Compound; System; Method; Remark; Result
α-cristobalite SiO2 (101) with a trimethylsiloxy grafting density of 2.4 nm⁻² and a surface OH density of 2.4 nm⁻²; "Cl atom (in Cl2Si; bonded to Si; one of 2 alike) of reacted SiCl2 (turned into CH3Cl2Si (with CH3 from the slab, on Si)), at a coverage of 0.61/nm²"; r2SCAN+rVV10; "one of several forms of this termination; other products may be lower"; "length of the Cl–Si bond 2.07 Å; height above the topmost non-hydrogen atom of the adsorbate-free surface -2.1 Å"
Si; V_Si-Te_Si associate, net charge 0, S = 1 spin state, roughly trigonal (C_3v); HSE06 hybrid DFT; the ground state is unsure; "integrated spin density summed over all Si sites 1.97 electrons; integrated spin density summed over all Te sites 0.03 electrons"
amorphous In-Zn-O with In:Zn = 5:1; "O atom (bonded to 3 In; 2.43 Å from the defect) at interstitial H (charge +1; as a hydroxyl; nearest metals Zn at 2.4 Å, In at 2.7 Å, In at 2.8 Å, In at 3.0 Å and In at 3.5 Å)"; HSE06 on r2SCAN geometries; "such values missed their lab check; a learned potential made the glass"; ¹⁷O quadrupolar coupling constant C_Q 2.51 MHz
4H-SiC; O_C-Ga_Si associate, most stable geometry for each charge state; r2SCAN meta-GGA; not checked against measurements; "P_min (q = -1, EF at VBM), lowest principal value of the elastic dipole tensor Pij (P > 0 for expansion) -1.9 eV; median eigenvalue of Pij for q = -1 and EF = Ev (positive = lattice expansion) 9.1 eV; maximum principal elastic dipole, charge -1, EF − E_VBM = 0 (positive for expansion) 21.3 eV"
sublimation 1/2 Ga2(C4H7O3)2(Me)4(s) → GaC6H13O3(g) (C4H7O3 has SMILES COC(=O)C(C)[O-]); crystallizing as discrete molecules in P21, with Z = 2 for the primitive cell; r2SCAN+rVV10//rev-vdW-DF2; the same calculation in rev-vdW-DF2 missed its lab check on differences between like compounds; "electronic sublimation energy (no vibrational corrections) 126.3 kJ mol⁻¹; solid-to-gas enthalpy change at 298 K 120.2 kJ mol⁻¹"
hydroxylated α-Al2O3(0001) surface (15.3 bridging OH nm⁻²); "reaction O-AlH2(NEtMe2)* + H2O → O-AlH(OH)(NEtMe2)* + H2 (co-reactant's ligand exchange; following O-H* + AlH3(NEtMe2) → O-AlH2(NEtMe2)* + H2; the grafted Al is bonded to one O and one OH of the surface), surface cell area 1.37 nm²"; r2SCAN+rVV10; not checked against measurements; adsorption energy before reaction, E(adsorbed) − E(separated) -0.70 eV
Ni(CH2CHCH2)2* → Ni(CH2CHCH2)(CH2CHCH)* + H* elementary reaction on Si-terminated NiSi2 ((111) facet) with an H precoverage of 7.8 per nm²; 1.15 nm² surface supercell; optB88-vdW//rev-vdW-DF2; "the same calculation in rev-vdW-DF2 missed its lab check on clean surfaces' barriers; the layer rearranges into a higher form than its reference, and a lower one may exist; the barrier may be too high, as the path starts above the reactants' lowest state"; forward barrier Ea,fwd, referenced to the adsorbed reactant 1.91 eV
clean Ge(001)-(2×1) apart from the reaction site; "reaction CH2CH(CH3)2* → H* + CH2C(CH3)2(g) (β-hydride elimination; the group's β H atom goes to a surface Ge atom that is two bonds from its site) at the two atoms of one dimer (Ge-CH2CH(CH3)2 and Ge-H), surface cell area 2.56 nm²"; transition-state theory on HSE06-D3(BJ)//r2SCAN+rVV10; "not checked against measurements; the products lie above the transition state"; "log10 k (k in s⁻¹) at 300 °C 0.3; log10 k (k in s⁻¹) at 400 °C 2.2; log10 k (k in s⁻¹) at 500 °C 3.7"
RuCl2(CO)3* → RuCl(CO)3* + Cl* on Ru(0001) precovered with 3.9 CH3/nm²; 1.02 nm² surface supercell; rev-vdW-DF2; -; "d(Ru–Cl) at the transition state for the bond being cleaved 3.31 Å; magnitude of the imaginary frequency at the transition state in the rigid-slab approximation 29 1/cm; net Bader charge of the adsorbate at the transition state -1.30 e; zero-point energy correction to the forward activation energy -0.01 eV"
Zr(C2H4)Cp2Cl adsorbed on Al-terminated D023-ZrAl3(110); -; rev-vdW-DF2; -; "net Bader charge of the adsorbate -0.85 e; ΔWF on adsorption, 2.45 nm² per adsorbate -0.48 eV; highest harmonic wavenumber of the adsorbate 3162 1/cm"
short-circuited capacitor of (100)-oriented tetragonal ZrO2 (space group P42/nmc) with (0001)-oriented ruthenium electrodes; 8 cation planes thick, clamped to the polar phase's lattice, pseudocubic indices, fourfold axis in the plane along the polar phase's long axis, hcp Ru strained to fit the film, abrupt single-domain model; LDA on r2SCAN+rVV10 geometries; "the same calculation in HSE06 missed its lab check; the electrode is strained by up to 5.5%; the film's middle turned polar"; "electron injection barrier (average of top and bottom contacts) 1.22 eV; hole barrier height averaged over both interfaces 2.57 eV"
(10-10) surface of LaCl3; reaction La(SCH3)* + 2 Cl* → La vacancy + LaCl2(SCH3)(g) at a top La atom (originally bonded to 8 Cl), surface unit cell of 1.96 nm²; HSE06-D3(BJ)//r2SCAN+rVV10; not checked against measurements; etch product desorption energy 5.67 eV
amorphous In-Ga oxide (In:Ga = 1:5); "O atom (bonded to 3 Ga; 3.08 Å from the defect) at an O vacancy (charge 0; the missing O was bonded to 3 Ga; nearest metals Ga at 1.4 Å, Ga at 1.8 Å, Ga at 2.2 Å, Ga at 3.4 Å and Ga at 3.4 Å)"; r2SCAN meta-GGA; "such values missed their lab check; a learned potential made the glass"; "¹⁷O quadrupolar coupling constant C_Q 6.36 MHz; EFG tensor asymmetry 0.52"
amorphous In-Ga-Zn-O (In:Ga:Zn = 1:3:2); "O atom (of a hydroxyl; neighbours Ga at 1.88 Å (which has 5 O), Zn at 1.96 Å (4 O); H at 1.002 Å; 1.0 Å from the defect) at interstitial H (charge +1; as a hydroxyl; nearest metals Zn at 2.3 Å, Ga at 2.3 Å, Zn at 2.8 Å, Ga at 2.9 Å and Ga at 3.0 Å), 1 eV smearing, energy calibration from the experimental ZnO peak position"; r2SCAN with half a core hole; "not checked against measurements; a learned potential made the glass; includes a lasting rearrangement of the glass"; O K-edge XAS cross section at the maximum of the sole peak 1.61 Mb
zircon (ZrSiO4); H_i-H_i associate, charge -1, spin 1/2, about C1 symmetry, nucleus: Zr with 8 O at 2.19 to 2.33 Å and 1 H at 2.31 Å, with the most spin; DD-PBE0 on HSE06 geometries; "not checked against measurements; this charge is never the stable one"; CQ(⁹¹Zr) -49.0 MHz
interstitial O near the interface of amorphous HfO2 on amorphous In3GaZn2O8; 4.3 Å into the amorphous In3GaZn2O8 from interface 2, bonded to 1 In + 2 O at charge +2, bonded to 3 In + 1 Zn at charge -2; HISS; "one site in one model; not converged with the cell's size; its depth differs with its charge; the same calculation in HSE06 missed its lab check"; defect level (+2/0) above EV of a-In3GaZn2O8 1.13 eV